transition-state theory on r²SCAN-D4//PBE0-D3(BJ) gives the gas-phase reaction ZrCp(OiPr)3 → ZrCp(OH)(OiPr)2 + propene (remark: not checked against measurements) a log10 of the first-order rate coefficient at the high-pressure limit, in s⁻¹, at 200 °C of -13.9, a log10 of the first-order rate coefficient at the high-pressure limit, in s⁻¹, at 300 °C of -9.2 and a log10 of the first-order rate coefficient at the high-pressure limit, in s⁻¹, at 400 °C of -5.8.
ωB97M(2)//PBE0-D3(BJ) predicts that the gas-phase reaction Se(iPr)2 → SeH(iPr) + propene (remark: not checked against measurements) has a ΔH^‡(298 K), single step of 255.3 kJ mol⁻¹.
HSE06 (partly with r²SCAN force constants) + T-matrix and Boltzmann transport gives Li on Ge's site in diamond-cubic Ge in Fd-3m (charge -3, Li relaxed off the site, like an interstitial beside a vacancy, no free-carrier scattering, 1e20 defects/cm³) (remark: the same calculation in r2SCAN missed its lab check on dopants that give free carriers; rough, as its electronic state depends on the k-points; rough, as an atom is too loosely held to be harmonic) a mean phonon-defect scattering rate τ⁻¹ at 0.5 THz from the mass perturbation V$_M$ alone of 0.0083 ns⁻¹, a mean phonon-defect scattering rate τ⁻¹ at 1 THz from the mass perturbation V$_M$ alone of 0.13 ns⁻¹, a mean phonon-defect scattering rate τ⁻¹ at 1.5 THz from the mass perturbation V$_M$ alone of 0.73 ns⁻¹, a mean phonon-defect scattering rate τ⁻¹ at 2 THz from the mass perturbation V$_M$ alone of 4.1 ns⁻¹, a mean phonon-defect scattering rate τ⁻¹ at 3 THz from the mass perturbation V$_M$ alone of 29 ns⁻¹ and a mean phonon-defect scattering rate τ⁻¹ at 4 THz from the mass perturbation V$_M$ alone of 56 ns⁻¹.
r²SCAN+rVV10 predicts that SiHMe3 adsorbed on Si(100)-(2×1), with one OH and one H on each dimer, and every OH on the same side of the row (non-dissociative adsorption, θ = 0.85 nm⁻²) has a total Bader charge summed over the adsorbate atoms, net of nuclear charge of 0.00 e and a vacuum energy level shift on adsorption of 0.09 eV.
a mean-field microkinetic model on optB88-vdW//rev-vdW-DF2 (worse than guessing on published processes) gives thermal ALD of Al3Ti on Al-terminated Al3Ti(110) from TiF4, then Al(CH3)2Cl, then H2 (doses: 10 Pa for 2 s then 100 Pa for 10 s then 100 Pa for 10 s, with 5 s purges) (remark: this model missed its lab check; saturation is unsure, as dense layers rebuild the surface; growth, with solid C favoured; the amount may depend on the film's assumed reach; the co-reactant alone keeps depositing its own metal; the outcome rests on a by-product's vapour pressure, which is very unsure) a net number of Al atoms deposited per unit area per cycle at 400 °C of 8.9 atoms/nm² and a net number of Ti atoms deposited per unit area per cycle at 400 °C of 2.5 atoms/nm².
r²SCAN ΔSCF on r²SCAN+rVV10 geometries gives a C atom (in a molecule with no bond to the surface; bonded to H, O and C) of intact adsorbed MeCHO on amorphous SiO2 with 4.1 OH per nm² (coverage 0.69 per nm²) (remark: not checked against measurements; one small patch, and a learned potential made the glass; the surface is metastable, as it has a lower form; at best metastable, as a reacted form is lower) an initial-state part of the C 1s shift (relative to C bonded to H, O and C in gaseous MeCHO) of 1.44 eV.
r²SCAN ΔSCF gives an O atom (of a hydroxyl; neighbours Zn at 1.98 Å (which has 4 O), Zn at 2.12 Å (4 O), In at 2.57 Å (6 O); H at 0.973 Å; 0.97 Å from the defect) at interstitial H (charge -1; as a hydroxyl; nearest metals Zn at 2.5 Å, Zn at 2.5 Å, Zn at 2.7 Å, In at 2.9 Å and Zn at 3.1 Å) in a-InZnO (In:Zn = 1:2) (remark: a learned potential made the glass; it may ionize in a larger cell; metals trap two of the electrons, and in HSE06 such forms are almost never as stable as charge +1; includes a lasting rearrangement of the glass; without the cell's charged background, about 0.2 eV higher per unit of positive charge) an oxygen 1s core-level binding energy minus its mean value in the film without defects of 1.71 eV.
r2SCAN meta-GGA predicts that an extra strontium atom in organosilicate glass (SiCOH) in which every Si bears one methyl group (E$_F$ at midgap) (remark: not checked against measurements; the glass is a bond-switching model) has an equilibrium charge state of 2 e.